Simulation summary

With ωB97X-D3(BJ), we obtain for the ligand redistribution RuF5(g) + AlI3(g) → RuF4I(g) + AlFI2(g) a Ru–F bond distance (reacting bond, first reactant) of 1.83 Å, a MBO of the reacting Ru–F bond in reactant 1 of 0.89, a q_Hirshfeld(Ru) in the first reactant of 1.02 e, a reacting Al-I bond distance in reactant 2 of 2.43 Å, a Mayer bond order in reactant 2 of the Al–I bond involved in the reaction of 1.29 and a Hirshfeld (stockholder) charge of aluminum in the second reactant of 0.35 e.